Computed values

The germanium–germanium complex (Ge_Zr–Ge_Zr) in monoclinic ZrO2 in P21/c (charge +1, spin 1/2, about Ci symmetry, nucleus: Zr with 7 O at 2.05 to 2.30 Å, 4.52 Å from the atom with the most spin, mean of 2 alike) was studied in DD-PBE0 on HSE06 geometries (remark: the isotropic part is numerically unsure by about 3 MHz; the isotropic part lacks core polarization), where its isotropic ⁹¹Zr hyperfine coupling a equals -0.58 MHz.